[PBE+D3] In6As3Sb2P (P31m): energy of mixing from In2AsSb and In2AsP in the P3m1 structure = -5.496 meV/atom
[DFT-LDA] ordered Cd0.5Hg0.5S (P3m1), As dopant on a S site (AsS) (next to 1 Cd and 3 Hg), 1 of 18 replaced: calculated gap between filled and empty levels = 0.000 eV
[DFT (PBEsol)] TiTaGe2Si2 (F222), (110) facet, 6.3 Å slab: density of states within about 0.2 eV of the Fermi level = 0.533 states/eV per atom
[PBEsol+D3(BJ)] Cd2MgZnS3Te (Pm), neutral S vacancy (next to 1 Cd, 2 Mg and 1 Zn), 32-atom cell: calculated widest gap near the Fermi level = 1.656 eV, calculated gap between filled and empty levels = 1.656 eV
[r2SCAN meta-GGA] WCo (P-6m2) (remark: doubtful: it includes the strain energy of another functional's geometry): energy of formation = 0.39 eV/atom
[DFT (PBEsol)] NbPS (Immm), neutral vacancy on the Nb sublattice (VNb), 30-site supercell, all Δμ = 0 relative to the elemental phases: defect formation energy = 2.68 eV
[DFT (PBEsol)] cotunnite-type calcium dihydride (Pnma), (010) facet, 8.8 Å slab: ionization energy = 4.27 eV
[PET-OMat-S (machine-learned potential)] Li8Na4HgPb3 (Pm-3m): shear modulus (Hill average) = 13.72 GPa, Young's modulus (Hill average) = 33.62 GPa, highest zone-centre vibration of the computed cell = 291.7 cm⁻¹, energy of mixing from Li2NaPb and Li2NaHg in the Fm-3m structure = -0.180 meV/atom, Poisson's ratio (Hill average) = 0.225, longitudinal speed of sound in a polycrystal = 2.886 km/s
[HSE06@PBE] Ga3P2As (P3m1), (11-20) facet, 3.9 Å slab: calculated smallest direct gap = 2.680 eV
[r2SCAN meta-GGA] Ru2Pt (Immm), neutral antisite Pt on the Ru sublattice (PtRu), 27-site supercell, μ_Pt at the Pt-rich limit: defect formation energy = -0.11 eV
[r2SCAN meta-GGA] Co2NiSi6 (P-3m1), (10-10) surface, 9.9 Å film (remark: doubtful): density of states within about 0.2 eV of the Fermi level = 0.362 states/eV per atom
[PBEsol+D3] chalcopyrite CuGaS2 (I-42d), (110) surface, 5.6 Å film: ionization energy = 5.60 eV
[DFT (PBEsol)] Al2Cu (P-3m1), Ag dopant on a Cu site (AgCu), +2% biaxial strain in the (0001) plane (cubic {111}), 1 in 9 substituted: substitution energy = 0.18 eV
[r2SCAN+D4] In2GaPAs2 (Cm), neutral vacancy on the In sublattice (VIn) (next to 3 As and 1 P), 36-site supercell, all Δμ = 0 relative to the elemental phases (remark: doubtful: it includes the strain energy of another functional's geometry): defect formation energy = 4.01 eV
[DFT-LDA] ordered NbW0.5Mo0.5S4 (Pmm2), P dopant on a S site (PS) (next to 1 Nb and 2 W), 1 of 16 replaced (remark: doubtful: it includes the strain energy of another functional's geometry): substitution energy = 2.11 eV
[MACE-MPA-0+D3(BJ) (machine-learned potential)] NbOBrI (C2): lowest optical phonon at the zone centre (negative if imaginary) = 48.46 cm⁻¹
[DFT-LDA] SnBiInTe4 (R3m), sheet, 1 layer (remark: doubtful): ionization energy = 4.98 eV
[DFT (PBE)] HfWN2 (P-6m2), (11-20) facet, 5.8 Å slab: work function = 4.10 eV
[r2SCAN meta-GGA] PbBiFeTiO6 (Imm2): largest spin moment on one atom = 4.022 μB
[MACE-MPA-0+D3(BJ) (machine-learned potential)] MgZnPI (P3m1), (11-20) facet, 6.4 Å slab: surface energy = 0.50 J/m2
[DFT (PBEsol)] NbMo (Cmmm), (010) facet, 4.5 Å slab: mean distance to the nearest neighbour = 2.639 Å, distance between the film's outermost nuclei = 2.270 Å, shortest distance between two atoms = 2.524 Å
[DFT (PBE)] wurtzite InN (P63mc), neutral Li interstitial, 36-atom cell, N-rich: defect formation energy = 0.04 eV
[DFT (PBEsol)] La5Pb3Cl (P63/mcm), neutral vacancy on the Cl sublattice (VCl), 36-atom host supercell (remark: doubtful): net spin moment of the cell = 0.971 μB
[DFT (PBEsol)] AgAs2 (Pnnm), (001) facet, 9.1 Å slab: density of states within about 0.2 eV of the Fermi level = 0.407 states/eV per atom